DFT results

compound & case & method & remark & activation barrier (from an intermediate) [eV] & transition-state energy relative to the separated reactants [eV] & activation energy of the reverse reaction starting from the adsorbed products [eV] & overall E_a (max. rise from any state to a later one, incl. desorption) [eV] \\
\hline
β-Si3N4(10-10) with NH2 and NH coverages of 4.5 and 4.5 nm⁻² & etch step (*N)3Si(NH2) + HF(g) + NH3(g) → (*N)3SiF + NH3(g) + NH3(g) (HF replacing NH2, with NH3 as the proton's relay), A_cell = 1.32 nm² & HSE06-D3(BJ)//r²SCAN+rVV10 with a CCSD(T) cluster correction & r2SCAN+rVV10 missed its lab check on barriers & 0.77 & -0.45 & 1.20 & 0.77 \\